Crystal, Symmetry, System, Method, Result
WAu7, I4/mmm, -, PET-OMat-S (machine-learned potential), lowest zone-center optical phonon frequency (negative if imaginary) 43.07 cm-1
ScSeF, "P6₃mc, hexagonal", -, PET-MAD-S 1.6 (machine-learned potential), lowest zone-center optical phonon frequency (negative if imaginary) 76.57 cm-1
CsScSSe, "R3m, rhombohedral", -, LDA, lowest zone-center optical phonon frequency (negative if imaginary) 70.23 cm-1
Co₂Pt₂Ni₃, "R3̄m, rhombohedral", -, PBEsol, lowest zone-center optical phonon frequency (negative if imaginary) 46.66 cm-1
Y₂O₂Te, "I4/mmm, tetragonal", -1% biaxial strain parallel to (110), r²SCAN, lowest zone-center optical phonon frequency (negative if imaginary) 67.45 cm-1; average electronic part of the relative permittivity 6.321; direction-averaged n(0) 2.514
Pb₃Ge₂Sn, "I4̄m2, tetragonal", -, PBEsol, lowest zone-center optical phonon frequency (negative if imaginary) 10.91 cm-1
Ag₂ZnSiS₄, "I4̄, tetragonal", -, PET-MAD-S 1.6 (machine-learned potential), lowest zone-center optical phonon frequency (negative if imaginary) 28.14 cm-1
MoFe₄Au, "F4̄3m, cubic", -, EAM (force field), lowest zone-center optical phonon frequency (negative if imaginary) 108.4 cm-1
NbMnFeGa, "P4̄3m, cubic", -, MACE-MPA-0 (machine-learned potential), lowest zone-center optical phonon frequency (negative if imaginary) 135.1 cm-1
CuIn₃Sb₂S₂, "P4̄m2, tetragonal", -, PET-OMAD-S (machine-learned potential), lowest zone-center optical phonon frequency (negative if imaginary) 29.16 cm-1
Pb4CdSe5, I4/mmm, -, PBEsol, lowest zone-center optical phonon frequency (negative if imaginary) -39.91 cm-1; onset energy of strong light absorption (abs. coeff. 10/μm) 1.334 eV; optical reflectivity at a wavelength of 589 nm 58.70 %; real refractive index (589 nm) 5.688; 589 nm extinction coefficient 3.219; real refractive index (193 nm) 1.149
NiZnAs, "P4/nmm, tetragonal", -, PET-OMat-S (machine-learned potential), lowest zone-center optical phonon frequency (negative if imaginary) 91.44 cm-1
NaSc₂BiO₆, "R3, rhombohedral", -, PBEsol, lowest zone-center optical phonon frequency (negative if imaginary) 142.6 cm-1; average electronic part of the relative permittivity 5.079; direction-averaged n(0) 2.254
Hf2ZrTiN4, Pmmm, -, HSE06, lowest zone-center optical phonon frequency (negative if imaginary) 108.4 cm-1
Co7Au2, P-31m, -, SevenNet-l3i5 (machine-learned potential), lowest zone-center optical phonon frequency (negative if imaginary) -49.84 cm-1
Hf₃AlP, "Cmcm, orthorhombic", -, PET-OMat-S (machine-learned potential), lowest zone-center optical phonon frequency (negative if imaginary) 64.87 cm-1
NaAlSe₂, "P3̄m1, trigonal", -, r²SCAN, lowest zone-center optical phonon frequency (negative if imaginary) 123.2 cm-1
TiZr2Rh4Zn, R-3m, -, PET-MAD-S 1.6 (machine-learned potential), lowest zone-center optical phonon frequency (negative if imaginary) 41.36 cm-1
GeSiO₄, "F4̄3m, cubic", -, HSE06, lowest zone-center optical phonon frequency (negative if imaginary) -120.0 cm-1
BaSCl, "C2/m, monoclinic", -, PET-MAD-S 1.6 (machine-learned potential), lowest zone-center optical phonon frequency (negative if imaginary) 49.10 cm-1
Ru₃Ge, "Pm3̄m, cubic", -, HISS, lowest zone-center optical phonon frequency (negative if imaginary) 153.3 cm-1
Sc2SnO, P63/mmc, -, MACE-MPA-0 (machine-learned potential), lowest zone-center optical phonon frequency (negative if imaginary) 58.03 cm-1
BScN₂, "P3̄m1, trigonal", -, rev-vdW-DF2, lowest zone-center optical phonon frequency (negative if imaginary) -333.0 cm-1
InAl₄P₄As, "I4̄, tetragonal", -, MACE-MPA-0 (machine-learned potential), lowest zone-center optical phonon frequency (negative if imaginary) 104.4 cm-1